Relaxed structures from a DFT study of these cases:
- the reaction La(CH3CN)* + CH3CN(g) → La(CH3CN)2* at a top La atom (originally bonded to 9 F) on LaF3(0001)
- the reaction La(CH3CN)2* + 3 F* → La vacancy + LaF3(CH3CN)2(g) at a top La atom (originally bonded to 9 F) on LaF3(0001)
- the reaction La* + 3 F* → La vacancy + LaF3(g) at a top La atom (originally bonded to 9 F) on LaF3(0001)
- the reaction La* + 3 F* + 2 CH3CN(g) → La vacancy + LaF3(CH3CN)2(g) at a top La atom (originally bonded to 9 F) on LaF3(0001)
- the etch reaction LaF3(s) + 2 CH3CN(g) → LaF3(CH3CN)2(g) of bulk LaF3 (P-3c1)
- a top La atom (originally bonded to 9 F) carrying 1 CH3CN on LaF3(0001)
- a top La atom (originally bonded to 9 F) carrying 2 CH3CN on LaF3(0001)

They can include metastable forms and reference structures, such as a clean host or a free molecule. Learned potentials proposed many of the starting structures, and made any amorphous part.

A slab (4 C, 81 F, 6 H, 27 La and 2 N atoms), relaxed in r2SCAN+rVV10 with the first 24 atoms held:
120
Lattice="12.3864 0 0 6.1932 10.727 0 0 0 30" pbc="T T F"
F 9.851 0.834 6.003
F 6.738 0.966 6.004
F 1.99 1.778 6.003
F 3.66 4.408 6.004
F 12.938 4.535 6
F 8.18 5.353 6.004
F 9.845 7.982 6
F 6.738 8.114 6.003
F 14.376 8.937 6
F 10.323 3.577 6.57
F 16.513 7.152 6.57
F 10.322 10.725 6.57
F 0 0 7.025
F 6.193 3.575 7.03
F 12.386 7.151 7.018
La 8.314 2.275 7.205
La 4.007 2.389 7.205
La 12.455 2.486 7.204
La 14.505 5.848 7.205
La 10.198 5.968 7.205
La 6.259 6.062 7.205
La 8.312 9.424 7.204
La 16.392 9.543 7.204
La 12.455 9.638 7.205
F 8.256 0 8.03
F 2.067 3.577 8.022
F 8.259 7.152 8.024
F 2.288 0.909 8.42
F 5.837 1.138 8.414
F 10.45 1.528 8.405
F 8.496 4.482 8.41
F 12.031 4.713 8.419
F 4.257 5.102 8.42
F 14.665 8.065 8.412
F 5.844 8.295 8.387
F 10.454 8.674 8.403
F 8.081 2.175 9.599
F 12.667 2.326 9.592
F 4.025 2.647 9.62
F 14.256 5.751 9.609
F 6.483 5.917 9.584
F 10.238 6.222 9.603
F 8.079 9.324 9.606
F 12.641 9.47 9.636
F 16.442 9.791 9.6
F 4.117 0.009 10.32
F 4.124 7.144 10.308
F 10.332 3.574 10.38
La 6.165 1.158 10.841
La 10.28 1.214 10.814
La 8.3 4.772 10.827
La 6.17 8.295 10.789
La 10.295 8.385 10.83
La 2.104 1.197 10.861
La 12.383 4.745 10.86
La 4.071 4.807 10.861
La 14.499 8.313 10.866
F 6.18 3.584 10.996
F 12.379 7.167 11.047
F 6.194 10.715 11.012
F 8.257 7.153 11.25
F 2.058 3.563 11.303
F 14.437 10.713 11.258
F 12.155 2.448 12.014
F 8.446 2.554 12.04
F 10.377 5.69 12.049
F 5.894 6.081 12.006
F 4.155 2.05 12.083
F 14.689 6.134 12.071
F 16.577 9.214 12.051
F 8.53 9.739 12.063
F 11.994 9.713 12.118
F 10.258 0.904 13.226
F 8.047 4.97 13.245
F 6.529 8.367 13.204
F 14.181 8.623 13.249
F 6.42 1.355 13.287
F 4.223 4.452 13.291
F 12.643 4.851 13.298
F 10.209 8.064 13.287
F 1.852 1.28 13.388
F 10.309 3.55 13.58
F 16.462 7.168 13.736
F 4.054 0.055 13.907
La 8.389 2.418 14.448
La 12.277 2.434 14.371
La 10.326 5.801 14.448
La 6.106 6.07 14.39
La 8.323 9.472 14.434
La 4.264 2.346 14.512
La 16.455 9.427 14.452
La 12.274 9.598 14.513
La 14.513 5.983 14.748
F 6.172 10.688 14.737
F 12.32 7.171 14.846
F 8.246 0.042 14.93
F 2.12 3.462 14.882
F 6.284 3.606 14.866
F 8.275 7.104 14.984
F 5.745 8.135 15.638
F 5.747 0.881 15.722
F 10.38 1.742 15.663
F 8.84 4.398 15.682
F 11.771 4.353 15.666
F 4.325 5.469 15.715
F 14.907 8.192 15.713
F 10.271 8.953 15.732
N 2.101 0.802 16.332
F 14.121 5.505 16.849
C 1.682 1.609 17.045
N 4.243 2.979 17.176
H 13.714 3.632 17.418
C 4.225 3.936 17.818
H 12.416 2.512 17.921
C 13.499 2.645 17.864
H 15.635 5.668 18.29
H 5.021 5.768 18.378
C 4.157 5.142 18.6
H 1.54 2.597 18.866
H 4.134 4.907 19.664

A slab (4 C, 81 F, 6 H, 27 La and 2 N atoms), relaxed in r2SCAN+rVV10 with the first 24 atoms held:
120
Lattice="12.3864 0 0 6.1932 10.727 0 0 0 30" pbc="T T F"
F 9.851 0.834 6.003
F 6.738 0.966 6.004
F 1.99 1.778 6.003
F 3.66 4.408 6.004
F 12.938 4.535 6
F 8.18 5.353 6.004
F 9.845 7.982 6
F 6.738 8.114 6.003
F 14.376 8.937 6
F 10.323 3.577 6.57
F 16.513 7.152 6.57
F 10.322 10.725 6.57
F 0 0 7.025
F 6.193 3.575 7.03
F 12.386 7.151 7.018
La 8.314 2.275 7.205
La 4.007 2.389 7.205
La 12.455 2.486 7.204
La 14.505 5.848 7.205
La 10.198 5.968 7.205
La 6.259 6.062 7.205
La 8.312 9.424 7.204
La 16.392 9.543 7.204
La 12.455 9.638 7.205
F 14.452 3.58 8.004
F 8.261 7.152 8.013
F 14.447 10.722 8.011
F 2.266 0.902 8.426
F 5.828 1.152 8.436
F 10.477 1.52 8.423
F 8.485 4.47 8.423
F 12.033 4.728 8.409
F 4.27 5.095 8.411
F 14.657 8.049 8.408
F 5.837 8.313 8.39
F 10.467 8.675 8.401
F 8.115 2.115 9.602
F 12.693 2.4 9.616
F 3.949 2.64 9.608
F 14.288 5.72 9.609
F 6.486 5.961 9.586
F 10.227 6.214 9.603
F 8.112 9.294 9.594
F 12.659 9.498 9.62
F 16.376 9.78 9.61
F 4.128 7.142 10.339
F 4.127 0.022 10.381
F 10.326 3.562 10.388
F 6.173 3.577 10.836
La 12.375 4.72 10.838
La 4.08 4.788 10.827
La 6.183 8.292 10.786
La 14.503 8.344 10.835
La 10.295 8.379 10.804
F 0.001 0.002 10.897
La 2.103 1.226 10.857
La 6.207 1.164 10.88
La 10.255 1.219 10.876
La 8.296 4.76 10.865
F 12.389 7.156 10.969
F 8.273 7.158 11.246
F 14.444 3.578 11.334
F 14.433 10.696 11.318
F 5.905 5.983 12.017
F 8.453 9.76 12.038
F 4.229 2.134 12.067
F 12.129 2.418 12.08
F 8.383 2.6 12.061
F 10.427 5.652 12.059
F 14.662 6.158 12.055
F 16.619 9.25 12.059
F 12.045 9.635 12.076
F 8.106 5.136 13.244
F 6.573 8.28 13.179
F 10.165 0.868 13.253
F 4.013 4.503 13.284
F 12.687 4.817 13.286
F 10.204 8.057 13.269
F 14.218 8.524 13.259
F 6.423 1.233 13.357
F 1.947 1.455 13.4
F 16.534 7.192 13.642
F 4.021 0.014 13.777
F 10.301 3.521 13.764
La 6.138 6.077 14.406
La 8.319 9.44 14.382
La 4.181 2.333 14.476
La 12.317 2.465 14.475
La 10.311 5.806 14.46
La 14.592 6.01 14.46
La 16.465 9.455 14.47
La 12.249 9.588 14.45
F 6.245 10.679 14.559
F 6.193 3.642 14.663
La 8.358 2.342 14.754
F 12.386 7.145 14.829
F 2.112 3.576 15.046
F 8.272 7.158 15.042
F 14.4 10.599 14.999
F 5.766 8.174 15.622
F 5.487 0.766 15.729
F 10.538 1.546 15.691
F 11.854 4.468 15.718
F 8.757 4.595 15.71
F 4.225 5.522 15.682
F 15.002 7.976 15.701
F 10.293 8.926 15.738
N 2.323 0.704 16.299
F 7.726 2.21 16.798
C 3.049 0.437 17.16
N 4.424 2.992 17.162
H 7.205 4.388 17.323
C 5.284 3.659 17.542
H 4.946 0.464 17.915
C 6.34 4.53 17.98
H 5.985 5.563 17.969
C 3.961 0.098 18.213
H 10.18 9.739 18.317
H 6.651 4.262 18.99
H 3.647 0.569 19.144

A slab (4 C, 81 F, 6 H, 27 La and 2 N atoms), relaxed in r2SCAN+rVV10 with the first 24 atoms held:
120
Lattice="12.3864 0 0 6.1932 10.727 0 0 0 30" pbc="T T F"
F 9.851 0.834 6.003
F 6.738 0.966 6.004
F 1.99 1.778 6.003
F 3.66 4.408 6.004
F 12.938 4.535 6
F 8.18 5.353 6.004
F 9.845 7.982 6
F 6.738 8.114 6.003
F 14.376 8.937 6
F 10.323 3.577 6.57
F 16.513 7.152 6.57
F 10.322 10.725 6.57
F 0 0 7.025
F 6.193 3.575 7.03
F 12.386 7.151 7.018
La 8.314 2.275 7.205
La 4.007 2.389 7.205
La 12.455 2.486 7.204
La 14.505 5.848 7.205
La 10.198 5.968 7.205
La 6.259 6.062 7.205
La 8.312 9.424 7.204
La 16.392 9.543 7.204
La 12.455 9.638 7.205
F 14.451 3.581 7.998
F 8.263 7.152 8.009
F 14.447 10.721 8.007
F 2.261 0.899 8.427
F 5.826 1.158 8.439
F 10.484 1.517 8.424
F 8.48 4.466 8.425
F 12.031 4.732 8.411
F 4.275 5.094 8.414
F 14.655 8.045 8.411
F 5.837 8.32 8.39
F 10.473 8.675 8.403
F 8.131 2.099 9.602
F 12.696 2.414 9.619
F 3.926 2.637 9.608
F 14.295 5.711 9.611
F 6.491 5.983 9.585
F 10.219 6.211 9.605
F 8.123 9.286 9.594
F 12.663 9.508 9.621
F 16.363 9.776 9.611
F 4.128 0.026 10.396
F 10.322 3.561 10.403
F 4.13 7.14 10.354
F 6.173 3.576 10.768
La 12.375 4.719 10.839
La 4.077 4.782 10.829
La 6.188 8.292 10.783
La 14.504 8.346 10.837
La 10.295 8.38 10.805
F 0.001 0.003 10.857
La 2.101 1.23 10.857
La 6.214 1.165 10.881
La 10.253 1.214 10.873
La 8.29 4.766 10.864
F 12.391 7.155 10.948
F 8.277 7.16 11.249
F 14.441 3.579 11.347
F 14.433 10.693 11.324
F 5.913 5.95 12.018
F 8.438 9.768 12.04
F 4.252 2.159 12.064
F 12.126 2.399 12.086
F 8.347 2.611 12.06
F 10.437 5.659 12.061
F 14.654 6.165 12.059
F 16.638 9.26 12.062
F 12.047 9.622 12.078
F 10.109 0.869 13.246
F 8.121 5.149 13.246
F 6.598 8.244 13.168
F 3.998 4.512 13.293
F 12.69 4.807 13.295
F 10.195 8.059 13.274
F 14.228 8.532 13.267
F 6.425 1.214 13.362
F 1.965 1.492 13.394
F 4.159 7.2 13.644
F 4.011 0.016 13.772
F 10.304 3.513 13.763
La 6.146 6.079 14.407
La 8.313 9.427 14.383
La 4.175 2.336 14.474
La 12.329 2.47 14.477
La 10.311 5.799 14.461
La 14.601 6.016 14.462
La 16.458 9.469 14.473
La 12.241 9.591 14.452
F 6.246 10.685 14.478
F 6.195 3.64 14.644
La 8.359 2.332 14.747
F 12.387 7.145 14.825
F 14.387 10.593 15.023
F 2.114 3.587 15.067
F 8.28 7.151 15.064
F 5.795 8.212 15.607
F 5.468 0.768 15.733
F 10.551 1.506 15.676
F 11.843 4.461 15.728
F 8.755 4.583 15.706
F 4.24 5.532 15.689
F 15.016 7.973 15.709
F 10.286 8.94 15.745
N 2.28 0.715 16.29
F 7.728 2.203 16.792
C 3.003 0.451 17.154
N 4.421 2.99 17.16
H 7.203 4.39 17.302
C 5.286 3.651 17.538
H 4.906 0.433 17.891
C 6.349 4.515 17.976
H 5.991 5.547 17.994
C 3.911 0.117 18.212
H 10.089 9.764 18.363
H 6.679 4.223 18.973
H 3.624 0.641 19.124

A slab (4 C, 81 F, 6 H, 27 La and 2 N atoms), relaxed in r2SCAN+rVV10 with the first 24 atoms held:
120
Lattice="12.3864 0 0 6.1932 10.727 0 0 0 30" pbc="T T F"
F 9.851 0.834 6.003
F 6.738 0.966 6.004
F 1.99 1.778 6.003
F 3.66 4.408 6.004
F 12.938 4.535 6
F 8.18 5.353 6.004
F 9.845 7.982 6
F 6.738 8.114 6.003
F 14.376 8.937 6
F 10.323 3.577 6.57
F 16.513 7.152 6.57
F 10.322 10.725 6.57
F 0 0 7.025
F 6.193 3.575 7.03
F 12.386 7.151 7.018
La 8.314 2.275 7.205
La 4.007 2.389 7.205
La 12.455 2.486 7.204
La 14.505 5.848 7.205
La 10.198 5.968 7.205
La 6.259 6.062 7.205
La 8.312 9.424 7.204
La 16.392 9.543 7.204
La 12.455 9.638 7.205
F 2.067 3.581 8.006
F 8.262 7.152 8.016
F 14.447 10.722 8.012
F 2.273 0.901 8.425
F 5.826 1.148 8.436
F 10.473 1.516 8.421
F 8.484 4.471 8.424
F 12.036 4.729 8.403
F 4.268 5.097 8.413
F 14.656 8.052 8.408
F 5.837 8.312 8.395
F 10.467 8.677 8.402
F 8.108 2.114 9.602
F 12.696 2.393 9.602
F 3.958 2.64 9.61
F 14.284 5.729 9.608
F 6.483 5.954 9.589
F 10.238 6.215 9.606
F 8.108 9.299 9.598
F 12.658 9.496 9.628
F 16.373 9.78 9.611
F 4.128 7.143 10.345
F 4.126 0.021 10.379
F 10.322 3.563 10.368
La 12.368 4.727 10.824
La 4.082 4.787 10.829
La 6.186 8.292 10.793
La 14.501 8.342 10.837
La 10.294 8.383 10.811
F 12.384 0.004 10.905
La 2.104 1.222 10.854
La 6.201 1.16 10.885
La 10.246 1.218 10.865
F 6.175 3.573 10.86
La 8.297 4.757 10.869
F 12.388 7.158 10.984
F 8.271 7.155 11.244
F 14.44 3.578 11.323
F 14.432 10.694 11.328
F 12.121 2.436 12.038
F 5.903 5.986 12.021
F 8.451 9.761 12.048
F 4.22 2.126 12.069
F 8.402 2.591 12.057
F 10.42 5.641 12.062
F 14.665 6.151 12.052
F 16.613 9.255 12.059
F 12.039 9.642 12.095
F 6.564 8.284 13.191
F 10.219 0.892 13.264
F 4.018 4.494 13.292
F 12.685 4.811 13.279
F 8.091 5.117 13.253
F 10.189 8.037 13.252
F 14.215 8.516 13.26
F 6.424 1.257 13.354
F 1.941 1.461 13.4
F 16.531 7.184 13.637
F 4.02 0.011 13.783
F 10.286 3.542 13.751
La 12.289 2.464 14.405
La 14.588 6.011 14.45
La 6.128 6.069 14.412
La 8.333 9.427 14.405
La 4.188 2.318 14.486
La 10.31 5.817 14.471
La 16.473 9.445 14.461
La 12.251 9.597 14.481
F 6.245 10.674 14.567
F 6.188 3.641 14.716
La 8.361 2.354 14.759
F 12.392 7.134 14.827
F 8.258 7.141 15.04
F 14.423 10.612 14.979
F 2.094 3.569 15.07
F 5.748 8.161 15.632
F 5.494 0.789 15.717
F 10.572 1.591 15.718
F 11.875 4.446 15.727
F 8.777 4.594 15.723
F 4.206 5.512 15.692
F 15.001 7.977 15.695
F 10.301 8.877 15.691
N 2.154 0.714 16.29
F 7.795 2.204 16.813
C 1.81 1.457 17.102
N 4.317 2.957 17.188
H 7.161 4.205 17.409
H 13.654 3.385 17.589
C 5.201 3.582 17.584
C 6.29 4.402 18.042
H 5.99 5.451 18.011
C 13.721 2.407 18.071
H 12.732 2.109 18.421
H 2.037 2.462 18.902
H 6.559 4.128 19.062

A molecule (4 C, 3 F, 6 H, 1 La and 2 N atoms), relaxed in r2SCAN+rVV10:
16
pbc="F F F"
La 0.764 -0.977 0.14
F 1.453 -2.651 1.237
F 2.426 0.352 -0.276
F 0.058 -1.586 -1.816
N -2.003 -0.983 0.377
C -2.456 -1.361 -0.616
C -2.966 -1.838 -1.875
H -3.506 -2.774 -1.733
H -2.101 -1.999 -2.522
H -3.633 -1.099 -2.318
N 0.362 1.19 1.823
C 1.248 1.92 1.701
C 2.375 2.796 1.511
H 2.99 2.346 0.728
H 2.948 2.878 2.434
H 2.04 3.785 1.203

A molecule (4 C, 3 F, 6 H, 1 La and 2 N atoms), relaxed in r2SCAN+rVV10:
16
pbc="F F F"
La -1.237 -0.372 1.327
F -0.916 -2.297 2.178
F -0.876 1.124 2.879
F -3.206 -0.071 0.576
N -0.583 -1.383 -1.168
C -0.424 -1.874 -2.194
C -0.225 -2.491 -3.483
H -1.075 -2.278 -4.13
H -0.129 -3.57 -3.365
H 0.681 -2.1 -3.945
N 0.945 1.115 0.408
C 1.179 1.915 1.207
C 1.429 2.894 2.232
H 2.43 2.765 2.641
H 0.678 2.724 3.009
H 1.329 3.9 1.827
